When Ge dangling bond back-bonded to two Ge and one O near the Al2O3/Ge(001) interface (0.3 Å into the Ge from interface 2, the lower (001) face of Ge against Al2O3, total charge 0, reaction: Ge• + H2 → Ge-H + H) is calculated with DFT-r2SCAN (remark: one path at one site in one model; the released atom ends up bonded, not free; an end point may not be fully relaxed; more than one step, with one saddle converged; the path dips below its start; not checked against measurements), the ETS − EIS is 0.92 eV.